Computed values

rhombohedral Y8CuTe4Se3 (R-3m), neutral Y vacancy (next to 1 Cu, 2 Se and 3 Te), supercell of 32 atoms
functional: r²SCAN
average outward displacement of the defect's nearest neighbors: -0.029 Å
greatest distance moved by any host atom: 0.174 Å